{"compound": "monoclinic Ga2O3", "system": "C interstitial, in its lowest form at each charge", "method": "r2SCAN meta-GGA", "remark": "not checked against measurements", "min eig(P_ij), elastic dipole tensor, q = +2, E_F − E_VBM = 0 (positive for expansion) [eV]": 3.2, "intermediate principal component of the defect elastic dipole in charge state +2, Fermi energy at the valence-band maximum, positive for a defect that expands the host [eV]": 12.3, "P_max(q = +2, E_F = E_VBM), largest eigenvalue of the elastic dipole tensor (positive = expansion) [eV]": 27.7}
{"compound": "4H-SiC", "system": "Ga interstitial, in the lowest form on its migration path", "method": "HSE06 hybrid DFT", "remark": "a rival form or path lies close; not checked against measurements", "min eig(P_ij), elastic dipole tensor, q = +1, E_F − E_VBM = 0 (positive for expansion) [eV]": 19.0, "intermediate principal component of the defect elastic dipole in charge state +1, Fermi energy at the valence-band maximum, positive for a defect that expands the host [eV]": 19.7, "P_max(q = +1, E_F = E_VBM), largest eigenvalue of the elastic dipole tensor (positive = expansion) [eV]": 26.2}
{"compound": "Rh", "space_group": "Fm-3m, cubic", "system": "pair made of the vacancy and a substitutional Au atom, in the lowest form on its migration path", "method": "RPBE", "remark": "the same calculation in PBEsol missed its lab check", "lowest eigenvalue of the elastic dipole tensor (positive for lattice expansion) [eV]": -2.4, "middle principal value of the elastic dipole tensor P_ij (positive = expands the crystal) [eV]": -1.4, "largest eigenvalue of the defect force-dipole tensor (positive when the defect expands the lattice) [eV]": -0.8}
{"compound": "monoclinic HfO2", "space_group": "P21/c", "system": "Mo on Hf's site, in its lowest form at each charge", "method": "HSE06 hybrid DFT", "remark": "the supercell may bias an open shell's anisotropy; not checked against measurements", "lowest eigenvalue of the elastic dipole tensor in charge state 0 (positive for lattice expansion) [eV]": -5.7, "intermediate eigenvalue of the elastic dipole tensor in charge state 0 (positive for lattice expansion) [eV]": -4.8, "largest principal value of the elastic dipole tensor in charge state 0 (positive for lattice expansion) [eV]": -2.7}